Calculated properties

Cl1 H1 Y1 [P4/nmm]
functional: r²SCAN+rVV10, from the optical spectrum
plasma frequency of the conduction electrons: 2.06 eV

Pb1 S19 Sn2 Zn19 [P3m1]
functional: r²SCAN
total magnetic moment per atom: 0.00 μB per atom

K2 O3 Sn2 [R32], element: K
functional: r²SCAN, harmonic
softest optical mode frequency at the Γ point (r2SCAN, negative for an unstable mode): 30 1/cm
highest optical phonon frequency at the Gamma point calculated with r2SCAN without LO/TO splitting: 711 1/cm
lowest cell-doubling phonon frequency (r2SCAN, negative if imaginary): 18 1/cm
r2SCAN imaginary soft-mode frequency (most negative value, 0 if none): 0 1/cm
maximum phonon frequency (r2SCAN): 748 1/cm
average phonon frequency (r2SCAN): 215 1/cm

Lu5Pd2Bi [I4/mcm]
functional: r²SCAN+rVV10
mean atomic volume: 23.9 Å3/atom

KSeO2F [Cm]
functional: a learned potential, harmonic, on a structure that the potential relaxed and DFT didn't
frequency of the softest zone-centre optic mode with a machine-learning interatomic potential (negative when imaginary): 39 1/cm
maximum phonon frequency at Γ from a machine-learned interatomic potential (no NAC): 892 1/cm
phonon ω_min over cell-doubling q (ML potential, < 0 if imaginary): -78 1/cm
largest imaginary phonon frequency from a machine-learning potential (given as negative, 0 if none): -78 1/cm
MLIP maximum phonon frequency: 938 1/cm

K2NaInP2 [Ibam]
functional: vdW-DF3-opt2
density: 2.87 g/cm^3
energy above the convex hull of competing phases: 7 meV atom⁻¹
experimental value: K2NaInP2 (phase not stated): density 2.813 g/cm³ (orthorhombic, X-ray density)

Li1 O4 Rb1 W1 [P31c]
functional: r²SCAN
ΔEf: -2.40 eV atom⁻¹

alpha-NbPt3
functional: r²SCAN
vF (rms): 3.82 10⁵ m/s